formula, case, method, remark, result
an As vacancy near the interface of Al2O3 on As-terminated GaAs(001), "6.5 Å into the GaAs from interface 1, the upper As-terminated (001) face of GaAs against Al2O3, at a site bonded to 4 Ga", HSE06, one site in one model; the defect moves or rebonds away from this site, "spin-only total magnetic moment of the supercell, charge state -3 0.00 μB; shortest distance between Ga atoms on opposite sides of the vacancy, charge state -3 2.42 Å"
"one hydrogen atom on free-standing monolayer hexagonal BN with a 21.8° tilt boundary made of pentagons and heptagons, with B–B bonds", "the relaxed defect's two sides differ, and one is called the upper, where it lands from above", HSE06-D3(BJ) on r2SCAN+rVV10 geometries, -, total magnetization 1 μB
Si2N2O on Si(001), "Si dangling bond (backed by three Si, a centre of the Pb family) with N in place of the Si near the interface, 0.9 Å into the Si from interface 1", HSE06, one site in one model, "spin-only total magnetic moment of the supercell, charge state -1 1 μB; shortest interatomic distance from the N atom to a bonded neighbour, Si, charge state -1 1.675 Å; intrinsic atomic orbital (IAO) partial charge of N in charge state -1 -1.10 e; maximum Hirshfeld spin moment on a single atom (Si), charge state -1 0.52 μB"
"Ge dangling bond with three Ge back-bonds in the presence of added OH, near the GeO2/Ge(001) interface", 1.5 Å into the Ge from interface 2, HSE06, one site in one model, "spin-only total magnetic moment of the supercell, charge state 0 0.00 μB"
B replacing the dangling-bond Si (backed by two Si and one O) near HfSiO4 on Si(001), "0.7 Å into the Si from interface 1, the upper (001) face of Si against HfSiO4", HSE06, one site in one model, "spin-only total magnetic moment of the supercell, charge state +2 0.00 μB; shortest interatomic distance from the B atom to a bonded neighbour, O, charge state +2 1.342 Å; intrinsic atomic orbital (IAO) partial charge of B in charge state +2 0.33 e"
interstitial oxygen close to the interface of amorphous Al2O3 with the (001) face of In2O3 in the bixbyite structure, "0.0 Å into the amorphous Al2O3 from interface 2, bonded to 2 Al + 1 O at charge +2, bonded to 4 In at charge -2", HSE06, one site in one model; its depth differs with its charge, "spin-only total magnetic moment of the supercell, charge state -1 1 μB; shortest interatomic distance from the O atom to a bonded neighbour, In, charge state -1 2.066 Å; intrinsic atomic orbital (IAO) partial charge of O in charge state -1 -0.59 e; maximum Hirshfeld spin moment on a single atom (O), charge state -1 0.55 μB"
interstitial C near the SiO2 interfaces with the +c and −c polar faces of 4H-SiC (interface model 3), "4.9 Å into the amorphous SiO2 from interface 1, the Si face, (0001), of 4H-SiC against SiO2, bonded to 1 O + 1 Si at charge +2, bonded to 1 O + 2 Si at charge -1", HSE06, one site in one model, "spin-only total magnetic moment of the supercell, charge state +1 1 μB; shortest interatomic distance from the C atom to a bonded neighbour, O, charge state +1 1.211 Å; intrinsic atomic orbital (IAO) partial charge of C in charge state +1 0.12 e; maximum Hirshfeld spin moment on a single atom (C), charge state +1 0.61 μB"
W-substitutional As in freestanding ML 2H-WS2, -, HSE06, "such sites, shapes and spins missed their lab check", net spin polarization N_↑ − N_↓ in the -1 charge state 0.0 μB; shortest As–S interatomic distance at charge -1 2.39 Å; Bader charge on As (q = -1) 0.91 e; net spin polarization N_↑ − N_↓ in the -2 charge state 1 μB; shortest As–S interatomic distance at charge -2 2.42 Å; Bader charge on As (q = -2) 0.94 e